Calculated properties

N at a symmetric tilt GB (Σ11, GB plane (113), rotation axis [1-10]) in Mo (bcc), interstitial site, solute coverage 3.04 atoms/nm² | r2SCAN | minimum N–Mo separation: 2.09 Å | Q_Bader of solute N: -1.53 e | additional expansion perpendicular to the boundary plane vs. the clean boundary: 0.04 Å